Computed values

At the B2GP-PLYP-D3(BJ)//ωB97X-D3(BJ) level, the gas-phase dissociative ionization e⁻ + Ga(acac)3 → Ga(acac)2 + acac⁺ (rearranged) + 2 e⁻ (acac: acetylacetonato) (remark: not checked against measurements) shows a thermodynamic threshold (T = 0 K) of 12.76 eV.
According to B2GP-PLYP-D3(BJ)//ωB97X-D3(BJ), the gas-phase dissociative ionization e⁻ + SnCl(NMe2) → SnCl + NMe2⁺ + 2 e⁻ (remark: not checked against measurements; a ground state's spin is unsure; the ion is taken intact, though it has a lower isomer) has a thermodynamic threshold (T = 0 K) of 11.68 eV.
According to r2SCAN-D4//ωB97X-D3(BJ), the gas-phase dissociative ionization e⁻ + SnF(dmamp) → SnF + dmamp⁺ (rearranged) + 2 e⁻ (dmamp: 1-dimethylamino-2-methyl-2-propoxo) (remark: not checked against measurements) has a thermodynamic threshold (T = 0 K) of 9.05 eV.
At the PBE0-D3(BJ)//ωB97X-D3(BJ) level, the gas-phase dissociative ionization e⁻ + S(OH)(OiPr) → S(OH)⁺ + OiPr + 2 e⁻ (remark: not checked against measurements) shows a thermodynamic threshold (T = 0 K) of 12.05 eV.
At the PBE0-D3(BJ)//ωB97X-D3(BJ) level, dissociative electron attachment to gas-phase WOBr yielding O⁻ and WBr (remark: not checked against measurements) shows a thermodynamic threshold (T = 0 K) of 5.95 eV.
According to r2SCAN-D4//ωB97X-D3(BJ), the gas-phase dissociative ionization e⁻ + GaCl(NEt2) → Ga(NEt2)⁺ + Cl + 2 e⁻ (remark: not checked against measurements) has a thermodynamic threshold (T = 0 K) of 9.81 eV.
According to r2SCAN-D4//ωB97X-D3(BJ), the gas-phase dissociative electron attachment e⁻ + Ru(EtCp)(CO)2 → Ru(EtCp)(CO)⁻ + CO (remark: not checked against measurements) has a thermodynamic threshold (T = 0 K) of 1.29 eV.
According to B2GP-PLYP-D3(BJ)//ωB97X-D3(BJ), the dissociative attachment process e + MoH2F → F + MoH2⁻ in the gas phase (remark: not checked against measurements) has a thermodynamic threshold (T = 0 K) of 4.27 eV.
At the r2SCAN-D4//ωB97X-D3(BJ) level, the ionizing electron–molecule collision e + Mn(O2CH) → O2CH + Mn⁺ + 2e in the gas phase (remark: not checked against measurements) shows a thermodynamic threshold (T = 0 K) of 10.99 eV.
At the B2GP-PLYP-D3(BJ)//ωB97X-D3(BJ) level, gas-phase HfF2⁺ production via e⁻ + HfF2(OH) → HfF2⁺ + OH + 2e⁻ (remark: not checked against measurements) shows a thermodynamic threshold (T = 0 K) of 13.25 eV.
According to r2SCAN-D4//ωB97X-D3(BJ), the gas-phase dissociative electron attachment e⁻ + Pt(C2H4)(CO)3 → Pt(CO)3⁻ + C2H4 (remark: not checked against measurements) has a thermodynamic threshold (T = 0 K) of -1.19 eV.
At the r2SCAN-D4//ωB97X-D3(BJ) level, the gas-phase dissociative electron attachment e⁻ + ZrCl4(NH3) → ZrCl3(NH3) + Cl⁻ (remark: not checked against measurements) shows a thermodynamic threshold (T = 0 K) of 1.25 eV.
According to PBE0-D3(BJ)//ωB97X-D3(BJ), the gas-phase ion-pair formation e⁻ + SnCp2 → SnCp⁺ + Cp⁻ + e⁻ (remark: not checked against measurements) has a thermodynamic threshold (T = 0 K) of 6.12 eV.
According to PBE0-D3(BJ)//ωB97X-D3(BJ), the ZnCl⁺ + I + 2e⁻ channel in electron ionization of gaseous ZnClI (remark: not checked against measurements) has a thermodynamic threshold (T = 0 K) of 12.21 eV.
At the PBE0-D3(BJ)//ωB97X-D3(BJ) level, the gas-phase dissociative ionization e⁻ + ZnHEt → ZnH⁺ + C2H5 + 2 e⁻ (remark: not checked against measurements) shows a thermodynamic threshold (T = 0 K) of 10.64 eV.
According to ωB97M-V//ωB97X-D3(BJ), the gas-phase ion-pair formation e⁻ + SnH2(NMe2) → SnH2⁺ (as loosely held pieces) + NMe2⁻ + e⁻ (remark: not checked against measurements) has a thermodynamic threshold (T = 0 K) of 8.80 eV.
According to r2SCAN-D4//ωB97X-D3(BJ), gas-phase C2F3⁺ production via e⁻ + C3F6 → C2F3⁺ + CF3 + 2e⁻ (parent molecule: hexafluoropropene) (remark: a ground state's spin is unsure) has a thermodynamic threshold (T = 0 K) of 14.08 eV.
At the CCSD(T)//ωB97X-D3(BJ) level, the gas-phase ion-pair formation e⁻ + AlMe(NMe2) → AlMe⁺ + NMe2⁻ + e⁻ (remark: not checked against measurements) shows a thermodynamic threshold (T = 0 K) of 9.74 eV.
At the PBE0-D3(BJ)//ωB97X-D3(BJ) level, the gas-phase electron-impact dissociative ionization SiH3(NiPr2) + e⁻ → H⁺ + SiH2(NiPr2) + 2e⁻ (remark: not checked against measurements) shows a thermodynamic threshold (T = 0 K) of 17.19 eV.
According to B2GP-PLYP-D3(BJ)//ωB97X-D3(BJ), the gas-phase dissociative electron attachment e⁻ + InMe2(OPh) → InMe(OPh)⁻ + CH3 (remark: not checked against measurements) has a thermodynamic threshold (T = 0 K) of 0.39 eV.
At the r2SCAN-D4//ωB97X-D3(BJ) level, the gas-phase dissociative ionization e⁻ + BaBr → Ba⁺ + Br + 2 e⁻ (remark: not checked against measurements) shows a thermodynamic threshold (T = 0 K) of 9.38 eV.
According to B2GP-PLYP-D3(BJ)//ωB97X-D3(BJ), the dissociative attachment process e + GeBr3I → Br + GeBr2I⁻ in the gas phase (remark: not checked against measurements) has a thermodynamic threshold (T = 0 K) of -0.74 eV.
According to ωB97M-V//ωB97X-D3(BJ), the reaction HOCO(g) + e⁻ → CO(g) + OH⁺(g) + 2e⁻ (parent molecule: hydroxyformyl radical) (remark: not checked against measurements) has a thermodynamic threshold (T = 0 K) of 13.99 eV.
At the ωB97M-V//ωB97X-D3(BJ) level, the CHFCl⁺ + Cl + 2e⁻ channel in electron ionization of gaseous CHFCl2 shows a thermodynamic threshold (T = 0 K) of 11.79 eV.